DFT results

Task: estimate the r2SCAN+rVV10 result for monoclinic C₆H₇ClCoN₂O₃ (P2₁/c).
Answer: mean atoms-in-molecules (AIM) charge on Co 1.40 e, mean atoms-in-molecules (AIM) charge on C 0.74 e, mean atoms-in-molecules (AIM) charge on O -1.22 e, mean atoms-in-molecules (AIM) charge on N -1.30 e, mean atoms-in-molecules (AIM) charge on H 0.16 e and mean atoms-in-molecules (AIM) charge on Cl -0.69 e

Task: estimate the r2SCAN+U result for triclinic KV₂(P₂O₇)₂ (P1̄).
Answer: mean atoms-in-molecules (AIM) charge on K 0.90 e, mean atoms-in-molecules (AIM) charge on V 2.23 e, mean atoms-in-molecules (AIM) charge on P 3.89 e and mean atoms-in-molecules (AIM) charge on O -1.49 e

Q: What does r2SCAN+rVV10 give for triclinic C₆H₈O₄Zn (P1̄)?
A: The mean atoms-in-molecules (AIM) charge on Zn is 1.40 e, the mean atoms-in-molecules (AIM) charge on H is 0.03 e, the mean atoms-in-molecules (AIM) charge on C is 0.57 e and the mean atoms-in-molecules (AIM) charge on O is -1.27 e.

Q: What does r2SCAN give for ZrCo4Sn6 (I-42m)?
A: The mean atoms-in-molecules (AIM) charge on Zr is 1.46 e, the mean atoms-in-molecules (AIM) charge on Co is -0.54 e and the mean atoms-in-molecules (AIM) charge on Sn is 0.11 e.